Calculations on Al2PSb (P3m1) with SCAN0 yield an average volume per atom of 24 Å^3/atom.
Calculations on Sn$_2$Ge$_2$S$_3$Se (Cm) with DFT-LDA yield an average volume per atom of 22 Å^3/atom.
Calculations on Al$_8$Si (I4/mmm) with r2SCAN meta-GGA yield an average volume per atom of 16 Å^3/atom.
Calculations on Ti$_2$TaBi (P4/mmm) with HSE12s yield an average volume per atom of 19 Å^3/atom.